{"formula": "inverse trirutile Cr2WO6", "sg": "No. 136", "case": "(100)-oriented surface, film thickness 6.8 Å", "xc": "HSE06", "remark": "not the ground state", "net magnetic moment μ [μ_B/atom]": 0.67}
{"formula": "cubic Co (cobalt)", "sg": "No. 225", "case": "substitutional tungsten, site fraction 1/27", "xc": "LDA (VWN)", "density of states within about 0.4 eV of the Fermi energy [states/eV per atom]": 1.291, "spin polarization ratio near the Fermi energy [%]": -52.30, "largest atomic spin magnetic moment [μB]": 1.662}